Computed values

anatase HfO$_2$ (space group #141), neutral O vacancy, 30-site supercell, μ_O at the O-rich limit / GGA-PBE / formation energy: 6.61 eV